Within DFT (LDA), a (110)-cut slab of CoFe (ca. 8 Å thick, outermost iron exchanged for platinum) is found to have a magnetic moment of 1.60 μB/atom. Within DFT-HSE06, BaLi$_{2}$O$_{4}$Ti (I$\bar{4}$2m, tetragonal) is found to have a calculated largest energy gap near the Fermi level of 6.151 eV and a calculated highest occupied to lowest unoccupied eigenvalue gap of 6.151 eV.